Computed values

Q: What does DD-PBE0 on HSE06 geometries give for the complex formed by yttrium at the hafnium position and lanthanum at the hafnium position in monoclinic HfO2 in P2_1/c (charge -1, spin 1/2, about C1 symmetry, nucleus: Hf with 7 O at 2.04 to 2.22 Å, 3.0 Å from the atom with the most spin) (remark: this charge is never the stable one; the isotropic part lacks core polarization)?
A: The ¹⁷⁷Hf Fermi contact hyperfine interaction is -6.48 MHz and the dipolar ¹⁷⁷Hf hyperfine coupling constant T (A∥ = a_iso + 2T) is -0.34 MHz.

Q: What does hybrid DFT (HSE06) give for a silicon vacancy near the interface of SiO2 with the two polar faces of 4H-SiC in model 3 (depth 5.8 Å in 4H-SiC from interface 1, Si-face (0001) 4H-SiC/SiO2, 4-fold C-coordinated site) (remark: one site in one model)?
A: The total spin magnetisation in charge state -2 is 2 μ_B, the shortest distance between C atoms on opposite sides of the vacancy, charge state -2 is 3.16 Å and the Hirshfeld spin population of the most spin-polarized atom, C, charge state -2 is 0.54 μ_B.

Q: What does transition-state theory on r2SCAN+rVV10 give for the reaction GeH3Cl(g) → GeH3* + Cl* (dissociative adsorption) at two neighbouring rebonded atoms at a step's foot (bare Si and bare Si) on otherwise hydrogen-terminated Si(001) 2x1 surface with rebonded SB-type steps (4.73 nm² simulation cell) (remark: this method missed its lab check on barriers; a lower path may exist)?
A: The log₁₀ of the first-order rate constant for reaction from the adsorbed state, in s⁻¹, at 800 °C is 11.9 and the log₁₀ of the first-order rate constant for reaction from the adsorbed state, in s⁻¹, at 1000 °C is 12.0.

Task: estimate the ωB97M-V/SMD//B3LYP-D4 result for the reaction H2O2 + Sc(OH)2(OScF2(H2O))(H2O) → ScF2(OOH)(H2O) + Sc(OH)3(H2O) in water (1 M undissociated species in pure water, implicit solvent only) (remark: checked against only a few measurements).
Answer: reaction Gibbs energy ΔrG at 25 °C 20.6 kJ mol⁻¹ and electronic reaction energy 31.8 kJ mol⁻¹

Q: What does hybrid DFT (HSE06) give for Pt on Al's site in α-Al2O3 in R-3c (charge -2, spin 1/2, about C1 symmetry, nucleus: Al with 6 O at 1.86 to 1.97 Å, 4.59 Å from the atom with the most spin) (remark: this charge is never the stable one; the isotropic part lacks core polarization)?
A: The isotropic hyperfine parameter a for ²⁷Al is 6.38 MHz and the ²⁷Al anisotropic hyperfine constant b (A∥ = a + 2b) is 0.56 MHz.

Task: estimate the HSE06 on r2SCAN+rVV10 geometries result for the 180° domain wall on (010) in polar orthorhombic (Pca21) ZrO2 (with the tetragonal pattern reversed and the polar layers in register, which is locally Pbca) (remark: not checked against measurements).
Answer: domain wall energy per unit area -3.7 mJ/m²

Q: What does DFT (r2SCAN) give for SiC in F-43m (stretched along [100] with all other stress components relaxed to a constant 4 GPa hydrostatic pressure, stress and strain in excess of their hydrostatic values)?
A: The true tensile stress at 30% strain is 101.3 GPa, the true tensile stress at 32.5% strain is 104.2 GPa, the true tensile stress at 35% strain is 105.1 GPa, the true tensile stress at 37.5% strain is 103.8 GPa and the true tensile stress at 40% strain is 100.6 GPa.

Task: estimate the r2SCAN+rVV10 result for the band of the Si-O stretch of OH bonded to Si (mixed with the motion of the slab's own bonds; the lower in wavenumber of 2 such; 2 modes per cell) at the reacting site after the step O-H* + SiMe2(NMe2)2 → O-SiMe2(NMe2)* + HNMe2 on alpha-cristobalite SiO2 (101) surface carrying 4.9 × 10¹⁴ single silanols/cm² (slab model with a cell area of 1.6 nm²) (remark: such values missed their lab check in r2SCAN+rVV10; the product may have lower forms).
Answer: intensity-weighted centroid of the harmonic frequencies 911 cm^-1 and harmonic frequency with H replaced by D 919 cm^-1

Task: estimate the hybrid DFT (HSE06) result for nitrogen substituting for oxygen near the interface of amorphous SiO2 on amorphous InGaZnO4 (3.0 Å into the a-InGaZnO4 from interface 1) (remark: one site in one model; a metastable level; the glass itself may hold the carrier; includes a wider rearrangement of the stack; an unsure charge correction; its depth differs with its charge; this method missed its lab check).
Answer: Et − Ev (+7/+6), a-InGaZnO4 1.74 eV and Et − Ev (+3/+2), a-InGaZnO4 2.58 eV

Q: What does LAK on r2SCAN geometries give for an O atom (bonded to 2 In and 2 Zn; 2.94 Å from the defect) at an O vacancy with one H 2.4 Å away (charge -1; as H on metal; the missing O was bonded to 3 In and 1 Ga; the metals nearest to the vacant site are Ga at 1.4 Å, In at 1.9 Å, In at 2.1 Å, In at 2.5 Å and Ga at 3.4 Å) in amorphous InGaZnO4 (remark: such values missed their lab check; a learned potential made the glass; it may ionize in a larger cell; metals trap two of the electrons, and in HSE06 such forms are almost never as stable as charge +1)?
A: The ¹⁷O C_Q is 3.48 MHz.

Task: estimate the DFT (r2SCAN) result for an O atom (bonded to 2 Ga and 1 Zn; 2.53 Å from the defect) at an O vacancy holding one H (charge -1; as H on metal; the missing O was bonded to 2 Ga and 1 Zn; nearest metals Ga at 1.4 Å, Ga at 2.1 Å, Zn at 2.6 Å, Ga at 2.9 Å and Ga at 3.1 Å) in amorphous In-Ga-Zn oxide (In:Ga:Zn = 1:2:1) (remark: such values missed their lab check; a learned potential made the glass; it may ionize in a larger cell; metals trap two of the electrons, and in HSE06 such forms are almost never as stable as charge +1).
Answer: ¹⁷O C_Q 5.05 MHz and asymmetry parameter of the nuclear quadrupole interaction 0.72

Q: What does DFT (r2SCAN) give for Cu impurity at the bcc-Mo Σ11(113)[1-10] STGB (one solute per 0.99 nm² of GB, occupying the most loosely packed Mo site) (remark: this method missed its lab check)?
A: The segregation energy ΔE_seg from a bulk Mo substitutional site (negative if bound) is -0.29 eV.

Task: estimate the ωB97M-V/C-PCM//B3LYP-D4 result for the combined attack of HF and H3O⁺ on a Sc(OH)2(H2O)-OSc(OH)2(H2O) cluster representing Sc2O3 with Sc–O bond rupture in aqueous medium (extra explicit H2O: 3, etchant: 1 mol/L, preassociated, pathway: metal binds incoming ligand first) (remark: this method missed its lab check; the metal has fewer neighbors than in many solids, so may react far more easily than its film; the metal may hold too few waters; ωB97M-V's barriers on metals are below measured ones; forms with a further bridge, which can be much lower, were left out).
Answer: Gibbs free energy barrier at 25 °C (largest rise from the reactants or any preceding minimum) 48.0 kJ mol⁻¹ and log10(k_Eyring/s⁻¹) per bond at 25 °C with 1 mol/L pre-associated etchant 4.4

Q: What does harmonic transition-state theory on rev-vdW-DF2 give for the reaction Ru(MeCp)2* + O* → Ru(cyclo[C(CH2)CHCHCHCH])(MeCp)* + OH* on Ru(0001) (remark: this method missed its lab check on barriers; an adsorbate's ring lies on the surface, and has nearly left its metal)?
A: The log10 of the reverse rate constant in s⁻¹ at 300 °C, per site at unit coverages is -9.6.

Q: What does transition-state theory with Eckart tunneling on r2SCAN-D4//ωB97X-D3(BJ) give for the gas-phase abstraction Cu(acac)2 + NH2 → Cu(CH3C(O)CHC(CH2)O)(acac) + NH3 (acac: acetylacetonate) (remark: not checked against measurements)?
A: The log10 of the bimolecular rate constant in cm³/(molecule·s) at 100 °C (high-pressure limit) is -13.4, the log10 of the bimolecular rate constant in cm³/(molecule·s) at 200 °C (high-pressure limit) is -13.3, the log10 of the bimolecular rate constant in cm³/(molecule·s) at 300 °C (high-pressure limit) is -13.2 and the log10 of the bimolecular rate constant in cm³/(molecule·s) at 400 °C (high-pressure limit) is -13.1.

Task: estimate the ωB97X-D3(BJ) result for the reaction CpNi(NO)(g) + HI(g) → NiI(NO)(g) + C5H6(g) (remark: spin-contaminated).
Answer: entropy of the singlet transition state relative to the separated reactants at 298 K and 1 bar -112.3 J/(mol K) and zero-point energy correction to the activation enthalpy from separated reactants (singlet pathway) -7.5 kJ mol⁻¹

Task: estimate the CCSD(T)//ωB97X-D3(BJ) result for gas-phase protolytic ligand exchange between Al(CH3)2Cl and CH3CH(CH3)OH forming Al(CH3CH(CH3)O)(CH3)Cl and CH4 (remark: the same calculation in ωB97M-V missed its lab check on activation energies).
Answer: enthalpy barrier at 298 K with respect to the free reactants on the singlet potential energy surface -24.5 kJ mol⁻¹

Task: estimate the RPBE//rev-vdW-DF2 result for the reaction CH4* → CH3* + H* on Sc/Si-terminated ScSi(010) (axes c < a < b) (remark: not checked against measurements).
Answer: ΔE of reaction with adsorbates at infinite separation 0.13 eV

Q: What does DFT (r2SCAN) give for dissolved Rh in IrSi in Pnma (rich limits set by the pure elements or spontaneous vacancies, ignoring other compounds) (remark: this method missed its lab check; this route is in doubt)?
A: The Ir-rich equilibrium activation enthalpy of diffusion via V_Ir, with its most stable site as the zero of energy is 4.71 eV, the activation energy for Si-vacancy-mediated diffusion at equilibrium under Ir-rich conditions, referenced to the most stable site is 4.32 eV, the activation energy for Ir-vacancy-mediated diffusion at equilibrium under Si-rich conditions, referenced to the most stable site is 3.25 eV and the Si-rich equilibrium activation enthalpy of diffusion via V_Si, with its most stable site as the zero of energy is 8.71 eV.

Task: estimate the vdW-DF2 result for SiHMe3 adsorbed on θ-TaN(0001), with a full layer of NH in the places of the next N (intact molecule, surface coverage 1.12 nm^-2) (remark: not checked against measurements; an idealized termination).
Answer: Ead (negative values indicate attraction to the surface) -0.41 eV

Task: estimate the binary-encounter-Bethe (BEB) theory on G0W0 levels//ωB97X-D3(BJ) result for gaseous Hf(NEt2) (name: (diethylamido)hafnium) (remark: not checked against measurements).
Answer: maximum of the total ionization cross section σ_ion(E) for electron collisions 21.6 Å² and incident electron energy at maximum ionization cross section 63 eV

Q: What does transition-state theory with Eckart tunneling on ωB97M-V//ωB97X-D3(BJ) give for the gas-phase protolysis Ru(C2H5)Cp(CO)2 + CH3OH → Ru(CH3O)Cp(CO)2 + C2H6 (remark: this method missed its lab check on rates; part of the path wasn't followed, so the barrier may be higher)?
A: The log10 of the bimolecular rate constant in cm³/(molecule·s) at 100 °C (high-pressure limit) is -36.3, the log10 of the bimolecular rate constant in cm³/(molecule·s) at 200 °C (high-pressure limit) is -31.9, the log10 of the bimolecular rate constant in cm³/(molecule·s) at 300 °C (high-pressure limit) is -29.0 and the log10 of the bimolecular rate constant in cm³/(molecule·s) at 400 °C (high-pressure limit) is -26.9.

Task: estimate the r2SCAN on HSE06 geometries result for the complex formed by a vacant boron site and sulfur at the nitrogen position in c-BN (charge -1, spin 1/2, about C3v symmetry, nucleus: B with 4 N at 1.55 to 1.57 Å, 6.09 Å from the atom with the most spin, mean of 3 alike) (remark: in a test radical the isotropic part was over 25% off the all-electron value).
Answer: a_iso(¹¹B) 1.34 MHz and ¹¹B anisotropic hyperfine constant b (A∥ = a + 2b) 0.37 MHz

Task: estimate the rev-vdW-DF2 result for the reaction Mo(N(CH3)2)4(g) + 5/2 N2H4(g) → MoN(s) + 8 HCN(g) + 13 H2(g) (remark: this method missed its lab check, putting depositions too far uphill).
Answer: reaction energy (electronic) 11.44 eV, reaction free energy at 200 °C with each gas at 1 bar -3.13 eV, reaction free energy at 300 °C with each gas at 1 bar -5.48 eV and reaction free energy at 400 °C with each gas at 1 bar -7.86 eV

Task: estimate the hybrid DFT (HSE06) result for the complex formed by a vacant magnesium site and fluorine at the oxygen position in MgO in Fm-3m (charge 0, spin 1/2, about C4v symmetry, nucleus: Mg with 6 O at 2.04 to 2.15 Å, 2.15 Å from the atom with the most spin, mean of 4 alike) (remark: HSE06, which gave the structure, may spread the hole too far).
Answer: e²qQ/h for ²⁵Mg 3.48 MHz, nuclear quadrupole coupling asymmetry η 0.51, spin density integrated over the atom's Voronoi cell -0.005 electrons, s-orbital spin population in the atom's PAW sphere -0.001 electrons, p contribution to the site's PAW-sphere spin magnetisation -0.001 electrons and atomic d spin population ρd (PAW sphere) -0.001 electrons

Q: What does DFT-PBEsol give for the band of the antisymmetric C-H stretch of CH2 bonded to C and Rh (one mode per cell) at the reacting site after the step ZnEt2 → ZnEt* + Et* on bare rhodium (111) substrate (slab model with a cell area of 1.0 nm²) (remark: such values missed their lab check in r2SCAN+rVV10; the product may have lower forms)?
A: The harm. freq. is 2998 cm^-1.

Q: What does DD-PBE0 on HSE06 geometries give for the complex formed by a vacant nitrogen site and scandium at the aluminum position in wurtzite AlN in P6_3mc (charge -2, spin 1/2, about C1 symmetry, nucleus: Al with 3 N at 1.95 to 1.98 Å, 2.77 Å from the atom with the most spin) (remark: the isotropic part lacks core polarization)?
A: The isotropic hyperfine parameter a for ²⁷Al is 331 MHz and the ²⁷Al anisotropic hyperfine constant b (A∥ = a + 2b) is 18.2 MHz.

Task: estimate the hybrid DFT (HSE06) result for the complex formed by a vacant nitrogen site and oxygen at the nitrogen position in β-Si3N4 (on N bonded to 3 Si at 1.73 Å on average and N bonded to 3 Si at 1.74 Å on average, magnetization 0 μB per cell at charge +2 and 1 μB per cell at charge +1, not the lowest-energy form at charge +1) (remark: one charge is never the lowest (negative U); the pair isn't bound at some charges; such values missed their lab check).
Answer: structural relaxation energy of the q = +2 state from the atomic positions of the q = +1 state 0.92 eV, Huang-Rhys parameter for charge state +2, from the relaxed geometry of charge state +1 18, effective phonon energy ħΩ in charge state +2, along the +2/+1 configuration coordinate 43 meV, structural relaxation energy of the q = +1 state from the atomic positions of the q = +2 state 0.91 eV, Huang-Rhys parameter for charge state +1, from the relaxed geometry of charge state +2 19 and effective phonon energy ħΩ in charge state +1, along the +2/+1 configuration coordinate 41 meV

Q: What does r2SCAN with half a core hole give for an O atom (neighbours Ga at 1.82 Å (which has 4 O), Ga at 1.84 Å (4 O), Zn at 1.99 Å (4 O)) in gallium zinc oxide (amorphous, 5 Ga per 1 Zn) (quenched sample no. 5, free of defects, convolved with a 1 eV broadening function, energies calibrated on the observed peak of ZnO) (remark: not checked against measurements; a learned potential made the glass)?
A: The oxygen K-edge photoabsorption cross section at peak 1 of 5 is 1.35 Mb, the σ_abs at O K-edge peak 2 of 5 is 1.36 Mb, the absolute height of the 3rd of 5 oxygen K-edge absorption peaks is 0.59 Mb, the peak absorption cross section σ_peak at the oxygen K edge (4th peak out of 5) is 0.49 Mb and the peak absorption cross section σ_peak at the oxygen K edge (5th peak out of 5) is 0.42 Mb.

Task: estimate the PBEsol on r2SCAN geometries result for interstitial La in densified vitreous SiO2 (in the 0 charge state, mean over the most stable site of each cell) (remark: not checked against measurements; the glass is a bond-switching model).
Answer: E_sol vs. bulk La 0.32 eV and solution energy relative to a free lanthanum atom -4.43 eV

Q: What does r2SCAN+rVV10 give for Ta(NMe2)5 adsorbed on Ge(100)-(2×1), with one OH and one H on each dimer, and every OH on the same side of the row (coverage 0.78 per nm², intact) (remark: not checked against measurements; at best metastable, as a reacted form is lower in r2SCAN+rVV10)?
A: The Ead (negative values indicate attraction to the surface) is -1.04 eV.

Task: estimate the DD-r2SCAN result for the complex formed by a vacant gallium site and fluorine at the oxygen position in β-Ga2O3 (Ga site with 4 O neighbours at a mean 1.84 Å and O site with 3 Ga neighbours at a mean 1.91 Å, magnetic moment 2 μ_B at q = 0 and 1 μ_B at q = -1) (remark: the carrier changes its orbital on the way; such barriers missed their lab check, and real ones can be far lower).
Answer: Marcus activation energy for electron capture by the defect in charge state 0 0.84 eV